Crystal  Method  Remark  Work of separation W<sub>sep</sub> [J/m^2]
MAX-phase V<sub>2</sub>GaC (0001)/monoclinic As<sub>2</sub>Te<sub>3</sub> (100) stack  r²SCAN+rVV10  this method failed a lab check: work of separation  2.99